Formula & Symmetry & System & Functional & Formation energy [eV] \\
\hline
Mg10LaPd2 & P-1 & neutral Mg vacancy (8-fold site), 26-atom cell, from the pure elements & r2SCAN meta-GGA & 0.85 \\